Calculated properties

gas-phase ion-pair formation e⁻ + WCl5(OSiMe3) → WCl4(OSiMe3)⁺ + Cl⁻ + e⁻; r²SCAN-D4//ωB97X-D3(BJ) (remark: not checked against measurements); 0 K thermochemical threshold energy: 6.51 eV
gas-phase dissociative ionization e⁻ + BPhCl2 → BPhCl⁺ + Cl + 2 e⁻; CCSD(T)//ωB97X-D3(BJ) (remark: not checked against measurements); 0 K thermochemical threshold energy: 11.59 eV
the gas-phase dissociative electron attachment e⁻ + Hf(NMe2)3(OSiH3) → Hf(NMe2)3 + SiH3O⁻; PBE0-D3(BJ)//ωB97X-D3(BJ) (remark: not checked against measurements); 0 K thermochemical threshold energy: 2.92 eV
gas-phase dissociative ionization e⁻ + SiMe3(NMe2) → SiMe3 + NMe2⁺ (rearranged) + 2 e⁻; r²SCAN-D4//ωB97X-D3(BJ) (remark: not checked against measurements); 0 K thermochemical threshold energy: 9.69 eV
gas-phase dissociative ionization e⁻ + LaEt2(OH) → LaEt2⁺ + OH + 2 e⁻; CCSD(T)//ωB97X-D3(BJ) (remark: not checked against measurements); 0 K thermochemical threshold energy: 10.04 eV
the gas-phase dissociative electron attachment e⁻ + SbCl3(NHMe2) → SbCl2(NHMe2)⁻ + Cl; r²SCAN-D4//ωB97X-D3(BJ) (remark: not checked against measurements); 0 K thermochemical threshold energy: 1.78 eV
gas-phase dissociative ionization e⁻ + CoCp(CO)(NMe3) → CoCp(NMe3) + CO⁺ + 2 e⁻; PBE0-D3(BJ)//ωB97X-D3(BJ) (remark: not checked against measurements; the double hybrid and the other functionals disagree; a ground state's spin is unsure); 0 K thermochemical threshold energy: 15.30 eV
gas-phase dissociative electron attachment e⁻ + BMe2(NC4H8) → BMe2⁻ + NC4H8, ligand: pyrrolidino; B2GP-PLYP-D3(BJ)//ωB97X-D3(BJ) (remark: not checked against measurements); 0 K thermochemical threshold energy: 5.33 eV
the gas-phase dissociative electron attachment e⁻ + V(NtBu)I3 → VI3⁻ + NtBu; PBE0-D3(BJ)//ωB97X-D3(BJ) (remark: not checked against measurements; the double hybrid and the other functionals disagree); 0 K thermochemical threshold energy: 0.45 eV
gas-phase dissociative ionization e⁻ + SeMePh → SeMe⁺ + Ph + 2 e⁻; ωB97M-V//ωB97X-D3(BJ) (remark: not checked against measurements); 0 K thermochemical threshold energy: 11.96 eV
gas-phase dissociative electron attachment e⁻ + GeMe2(OMe)2 → GeMe2(OMe)⁻ + OCH3; CCSD(T)//ωB97X-D3(BJ) (remark: not checked against measurements); 0 K thermochemical threshold energy: 2.62 eV
the gas-phase ion-pair formation e⁻ + SiH3(NMe2) → SiH3⁻ + NMe2⁺ (rearranged) + e⁻; PBE0-D3(BJ)//ωB97X-D3(BJ) (remark: not checked against measurements); 0 K thermochemical threshold energy: 8.17 eV
gas-phase dissociative ionization e⁻ + ZrCp(NMe2) → ZrCp + NMe2⁺ (rearranged) + 2 e⁻; r²SCAN-D4//ωB97X-D3(BJ) (remark: not checked against measurements; a ground state's spin is unsure); 0 K thermochemical threshold energy: 9.60 eV
gas-phase dissociative ionization e⁻ + Pt(MeCp)Me2(NH2) → Pt(MeCp)Me2⁺ + NH2 + 2 e⁻; PBE0-D3(BJ)//ωB97X-D3(BJ) (remark: not checked against measurements); 0 K thermochemical threshold energy: 8.71 eV
gas-phase dissociative electron attachment e⁻ + BMe2(Me-amd) → BMe(Me-amd) + CH3⁻, Me-amd: N,N'-dimethylacetamidinato; ωB97M-V//ωB97X-D3(BJ) (remark: not checked against measurements); 0 K thermochemical threshold energy: 3.39 eV
gas-phase dissociative electron attachment e⁻ + PdCp(NH2) → Pd(NH2)⁻ + Cp; CCSD(T)//ωB97X-D3(BJ) (remark: not checked against measurements; some of this molecule's thresholds have a large triples correction); 0 K thermochemical threshold energy: 1.24 eV